- regular Ge-Ge bond with an added F atom near the GeO<sub>2</sub>/Ge(001) interface, z = 1.1 Å into Ge, with z = 0 at interface 1: HISS (remark: one site in one model; the same calculation in HSE06 missed its lab check) (+1/-1) charge transition level above the Ge VBM 0.53 eV